Calculated properties

zinc blende InP, Fe-for-In substitution (Fe_In), charge -1, spin 2, about D2d symmetry, nucleus: P with 4 In at 2.56 to 2.57 Å, 6.42 Å from the atom with the most spin, mean of 8 alike
functional: PBEsol on HSE06 geometries
remark: a mean over unlike nuclei or directions; another electronic state than HSE06's; the isotropic part lacks core polarization; in a test radical the isotropic part was over 25% off the all-electron value
isotropic hfcc a(³¹P): 6.43 MHz
³¹P anisotropic hyperfine coupling constant b (A∥ = a + 2b): 1.00 MHz

cubic GaP, O-Mg pair (O_P–Mg_Ga), charge -1, spin 1/2, about Cs symmetry, nucleus: P with 4 Ga at 2.36 to 2.38 Å, 2.38 Å from the atom with the most spin
functional: PBEsol on HSE06 geometries
remark: the isotropic part lacks core polarization; in a test radical the isotropic part was over 25% off the all-electron value
isotropic hfcc a(³¹P): 41.4 MHz
³¹P anisotropic hyperfine coupling constant b (A∥ = a + 2b): 11.0 MHz

4H-SiC, P-B pair (P_C–B_C), 4H polytype, charge +1, spin 1/2, on the quasi-cubic site of C and the quasi-cubic site of C, about C1 symmetry, nucleus: P with 4 Si at 2.15 to 2.17 Å, part of the defect, 3.02 Å from the atom with the most spin
functional: HSE
remark: the isotropic part lacks core polarization
isotropic hfcc a(³¹P): 79.7 MHz
³¹P anisotropic hyperfine coupling constant b (A∥ = a + 2b): 38.7 MHz